trigonal Ca2MgSe3 (No. 164)
functional: SCAN+rVV10
hole mass (harmonic mean over directions): 0.440 m_e

BeZn2CdS4 (P-42m)
functional: r²SCAN
hole mass (harmonic mean over directions): 0.461 m_e
highest zone-centre vibration of the computed cell: 470.4 cm⁻¹
energy of mixing from BeCd3S4 and BeZn3S4 in the P-43m structure: 19.44 meV/atom

La4Se5S (Pm)
functional: TPSS
hole mass (harmonic mean over directions): 0.752 m_e

rhombohedral NaNCO (No. 160), at a pressure of 10 GPa
functional: r²SCAN
hole mass (harmonic mean over directions): 1.781 m_e

tetragonal AgScS2 (No. 122)
functional: r²SCAN
remark: doubtful
hole mass (harmonic mean over directions): 1.413 m_e

BeZn3S4 (I-42m)
functional: AM05+U
hole mass (harmonic mean over directions): 0.444 m_e

Sn2SiN4 (P21/m)
functional: LDA
hole mass (harmonic mean over directions): 1.330 m_e

Hg3TeS2 (C2)
functional: PBEsol
hole mass (harmonic mean over directions): 1.004 m_e
shear modulus (Hill average): 12.29 GPa
Young's modulus (Hill average): 30.72 GPa
Poisson's ratio (Hill average): 0.249
longitudinal speed of sound in a polycrystal: 2.084 km/s